PET-MAD-S 1.6 (machine-learned potential) predicts that a neutral F interstitial in In2AlSb3 [P3m1] (24-atom supercell, referenced to the pure elements) has a formation energy E_f of -3.29 eV.

PBE predicts that a neutral Al vacancy in InGa2Al3P6 [P31m] (36-atom cell, from the pure elements) has a formation energy E_f of 4.91 eV.

PET-OMat-S (machine-learned potential) predicts that a neutral Nb-on-Pt antisite in A15 Nb3Pt [Pm-3n] (32-atom cell, Pt-rich) has a formation energy E_f of 2.56 eV.

PBE+D4 predicts that a neutral B vacancy in wurtzite BP [P63mc] (36-atom cell, P-rich) (remark: doubtful: it includes the strain energy of another functional's geometry) has a formation energy E_f of 3.07 eV.

PBE predicts that the neutral Ge vacancy (site 2 of 5) in Ge5Si7 [Cm] (24-site supercell, μ_Ge at the Ge-rich limit) has a formation energy E_f of 2.74 eV.

rev-vdW-DF2 gives a neutral C vacancy (site 2 of 2) in graphite (C) [P63/mmc] (48-atom supercell, referenced to the pure elements) a formation energy E_f of 7.97 eV.

PBEsol predicts that a neutral Na vacancy (site 1 of 2) in Na2Zn3Te4 [P-43m] (36-atom cell, from the pure elements) has a formation energy E_f of 1.61 eV.

PBEsol predicts that neutral antisite Zn on the Cd sublattice in CdZn3S2Se2 [Cmm2] (32-atom supercell, referenced to the pure elements) has a formation energy E_f of -0.35 eV.

PET-MAD-S 1.6 (machine-learned potential) gives the neutral W vacancy in TaW2N3 [P-6m2] (24-atom supercell, referenced to the pure elements) a formation energy E_f of -2.55 eV.

revPBE gives a neutral Zr vacancy in HfZrO4 [I41/a] (24-atom cell, from the pure elements) (remark: doubtful: it includes the strain energy of another functional's geometry) a formation energy E_f of 15.49 eV.

MACE-MPA-0 (machine-learned potential) predicts that the neutral Pt vacancy in PtNiTe2 [R3m] (biaxially strained by +1.5% in the (0001) plane, supercell of 28 atoms, pure-element chemical potentials) (remark: doubtful: it includes the strain energy of another functional's geometry) has a formation energy E_f of 1.07 eV.

PBE+D3(BJ) predicts that the neutral Se vacancy (site 2 of 4) in ZrSnSe4 [P-3m1] (36-atom supercell, referenced to the pure elements) has a formation energy E_f of 3.07 eV.